Q: What does SevenNet-0 (machine-learned potential) give for the indium palladium fluoride InPdF₃ [Pm3̄m]?
A: The highest zone-center phonon frequency of the computed cell is 309.7 cm⁻¹.

Task: estimate the DFT-r2SCAN result for Zn₂Cd₄SeS₃Te₂ [C2].
Answer: highest zone-center phonon frequency of the computed cell 286.3 cm⁻¹ and formation energy referenced to the I4̄m2 phases of Cd₂ZnS₂Te and Cd₂ZnSe₂Te 1.621 meV per atom

Task: estimate the DFT-r2SCAN result for In₃Ir₃Zr₂HfMg₃ [Imm2].
Answer: highest zone-center phonon frequency of the computed cell 312.9 cm⁻¹ and formation energy referenced to the F4̄3m phases of MgZrIrIn and MgHfIrIn -0.438 meV per atom

Q: What does DFT-PBEsol give for Ge4Sn3C [Pm]?
A: The highest zone-center phonon frequency of the computed cell is 513.7 cm⁻¹.

Q: What does DFT-PBEsol give for Rb2CrF5 [P4/mmm] (+3% biaxial strain in the (001) plane)?
A: The highest zone-center phonon frequency of the computed cell is 615.2 cm⁻¹, the largest local magnetic moment (spin contribution) is 2.467 Bohr magnetons, the elastic strain energy is 4.411 meV per atom and the mean in-plane stress (negative in compression) is 1.214 GPa.

Task: estimate the DFT-r2SCAN result for the cesium lithium rhodium bromide Cs₂LiRhBr₆ [P3̄m1].
Answer: highest zone-center phonon frequency of the computed cell 284.9 cm⁻¹

Task: estimate the r2SCAN+D3(BJ) result for the indium gallium telluride InGaTe₃ [Cmc2₁].
Answer: highest zone-center phonon frequency of the computed cell 230.7 cm⁻¹

Q: What does DFT-HSE06 give for Ca₂C₄N₄Se₃S [P1]?
A: The highest zone-center phonon frequency of the computed cell is 2124 cm⁻¹.

Q: What does rVV10 give for Zn₄S₃Te [Pmm2]?
A: The highest zone-center phonon frequency of the computed cell is 284.0 cm⁻¹.

Q: What does rVV10 give for beta-HfNBr?
A: The highest zone-center phonon frequency of the computed cell is 679.1 cm⁻¹.

Task: estimate the DFT-r2SCAN result for SnRaCl₃F₃ [P1].
Answer: highest zone-center phonon frequency of the computed cell 512.0 cm⁻¹

Task: estimate the DFT-r2SCAN result for wurtzite ZnTe [P6₃mc].
Answer: highest zone-center phonon frequency of the computed cell 179.0 cm⁻¹

Task: estimate the DFT-r2SCAN result for spinel In₂ZnO₄.
Answer: highest zone-center phonon frequency of the computed cell 596.4 cm⁻¹

Task: estimate the SevenNet-l3i5 (machine-learned potential) result for CdGdNiGe2 [F222].
Answer: highest zone-center phonon frequency of the computed cell 245.3 cm⁻¹

Q: What does DFT-PBEsol give for the calcium copper selenide CaCu₂Se₂ [C2/m]?
A: The highest zone-center phonon frequency of the computed cell is 222.4 cm⁻¹.

Q: What does DFT-HSE06 give for Mg3Zn3S2Se2Te2 [C2]?
A: The highest zone-center phonon frequency of the computed cell is 320.6 cm⁻¹ and the formation energy referenced to the Imm2 phases of Mg₃SSeTe and Zn₃SSeTe is -13.74 meV per atom.

Task: estimate the SevenNet-0+D3(BJ) (machine-learned potential) result for Ca2Mg2SeS3 [Amm2].
Answer: highest zone-center phonon frequency of the computed cell 332.5 cm⁻¹

Task: estimate the DFT-r2SCAN result for In5Ga3N8 [Cm].
Answer: highest zone-center phonon frequency of the computed cell 658.8 cm⁻¹

Task: estimate the DFT-r2SCAN result for L12 SnNi₃ [Pm3̄m].
Answer: highest zone-center phonon frequency of the computed cell 277.7 cm⁻¹, Poisson's ratio (Voigt–Reuss–Hill average) 0.298, longitudinal wave speed c_L in a polycrystal 5.580 km/s, polycrystalline transverse sound velocity 2.995 km/s and Debye characteristic temperature from elastic data 428.2 K

Task: estimate the DFT-PBEsol result for the zirconium tin oxide ZrSnO₄ [Cmmm] (periodic 1/1 multilayer).
Answer: highest zone-center phonon frequency of the computed cell 744.0 cm⁻¹

Q: What does MACE-MPA-0 (machine-learned potential) give for the aluminum tantalum oxide AlTaO₄ [I4₁md]?
A: The highest zone-center phonon frequency of the computed cell is 844.7 cm⁻¹.

Task: estimate the DFT-r2SCAN result for Ga₄InP₄Sb [Cm].
Answer: highest zone-center phonon frequency of the computed cell 371.4 cm⁻¹ and formation energy referenced to the Cm phases of In₅P₄Sb and Ga₅P₄Sb 7.409 meV per atom

Task: estimate the SevenNet-0 (machine-learned potential) result for V₂Ag₃Au₅ intermetallic [Amm2] (remark: doubtful: it relaxed to a cell whose proportions differ from the given one's by over 8%).
Answer: highest zone-center phonon frequency of the computed cell 168.1 cm⁻¹ and formation energy referenced to the I4/mmm phases of VAu₄ and VAg₄ -17.70 meV per atom

Task: estimate the DFT-PBEsol result for the lithium magnesium cadmium arsenide Li₂MgCdAs₂ [P4̄m2].
Answer: highest zone-center phonon frequency of the computed cell 366.7 cm⁻¹

Q: What does DFT-r2SCAN give for Al2Si2SO5 [Cm]?
A: The highest zone-center phonon frequency of the computed cell is 897.2 cm⁻¹ and the formation energy referenced to the P3̄1m phases of AlSiO₃ and AlSiS₃ is 75.47 meV per atom.

Task: estimate the DFT-PBEsol result for La₂O₂S [Pnnm].
Answer: highest zone-center phonon frequency of the computed cell 557.5 cm⁻¹

Q: What does SevenNet-0 (machine-learned potential) give for NbW5 [P-1]?
A: The highest zone-center phonon frequency of the computed cell is 210.8 cm⁻¹.

Q: What does PET-OMat-S+D3(BJ) (machine-learned potential) give for the gallium selenide GaSe [C2/m]?
A: The highest zone-center phonon frequency of the computed cell is 299.6 cm⁻¹.

Task: estimate the r2SCAN+D3(BJ) result for GaCa₂SbO₆ [I4/m].
Answer: highest zone-center phonon frequency of the computed cell 809.1 cm⁻¹

Task: estimate the DFT-r2SCAN result for the calcium aluminum gallium oxide Ca₄Al₃GaO₁₀ [C2/m].
Answer: highest zone-center phonon frequency of the computed cell 817.4 cm⁻¹ and formation energy referenced to the Fmmm phases of Ca₂Al₂O₅ and Ca₂Ga₂O₅ 5.762 meV per atom

Q: What does DFT-HSE06 give for the copper aluminum iodide CuAlI₄ [I4̄]?
A: The highest zone-center phonon frequency of the computed cell is 347.6 cm⁻¹.

Task: estimate the DFT-r2SCAN result for Rb2NaTiOF5 [I4mm].
Answer: highest zone-center phonon frequency of the computed cell 878.2 cm⁻¹